Calculations on Rh deposition on an Rh(111) substrate by thermal ALD with sequential exposures to Rh(C5H7O2)(CO)$_2$ and NH$_3$ (doses: 10 Pa for 2 s then 100 Pa for 10 s, with 5 s purges, acac: acetylacetonate) with a mean-field microkinetic model on optB88-vdW//rev-vdW-DF2 (worse than guessing on published processes) (remark: this model missed its lab check; the model has no sink for the precursor's carbon, so any that stays limits growth; saturation is unsure, as dense layers rebuild the surface; no growth of Rh, with solid C favoured; that may be false, as this functional puts deposition too far uphill; not yet steady) yield a net Rh loading per cycle at T = 100 °C of 0.014 atoms/nm².